First-principles data

With PBE, we obtain for orthorhombic ScPb2NbO6 (#25) (-3% biaxial strain in the (010) plane) a m_h* (harmonic average over directions) of 0.518 mₑ, a strain energy E_s of 14.05 meV/atom and an average in-plane stress (σ_xx + σ_yy)/2 (tensile > 0) of -5.567 GPa.
With PET-MAD-S 1.6+D3(BJ) (machine-learned potential), we obtain for orthorhombic CdZnF4 (#65) (at 3 GPa) a lowest zone-centre optic mode frequency (negative when imaginary) of -57.52 1/cm.
Calculations on trigonal PbSi7C8 (#156) (at 8 GPa) with TASK yield a calculated electronic band gap of 0.45 eV.
Calculations on monoclinic Ga3AlO6 (#8) (+1.5% shear strain between [100] and [010]) with PBE yield an electron band mass of 0.26 mₑ.
Experimentally, Si (Fd-3m) has a longitudinal speed of sound of 9.2 km/s and a transverse speed of sound of 5.34 km/s. Experimentally, Si (diamond, Fd-3m) has a Knoop hardness of 1150 kgf/mm² (300 K). Experimentally, Si (phase not stated) has a Poisson's ratio of 0.22 (isotropic average). With PBE, we obtain for hexagonal diamond Si (#194) an elastic stiffness c33 of 206.1 GPa, an elastic stiffness c44 of 48.97 GPa, a ν (Hill average) of 0.218, a Vickers hardness predicted by an empirical model of 9.329 GPa, an aggregate compressional wave velocity V_P of 8.663 km s⁻¹ and a transverse acoustic velocity v_T in polycrystalline form of 5.202 km s⁻¹.
Calculations on a 2D sheet of ZrTe2O8 (on the lattice of ZrMo2O8) with RPBE yield a calculated E_g (direct) of 2.667 eV.
Calculations on HfZrN2 (Cm) with SevenNet-l3i5 (machine-learned potential) yield an atomic volume of 12.0 A^3/atom.
With PBE, we obtain for cubic Al3GaP4 (#215) a ν (Hill average) of 0.253, a Vickers hardness predicted by an empirical model of 7.253 GPa, an aggregate compressional wave velocity V_P of 7.293 km s⁻¹, a transverse acoustic velocity v_T in polycrystalline form of 4.194 km s⁻¹ and an elastic-constant Debye temperature T_D of 503.7 K.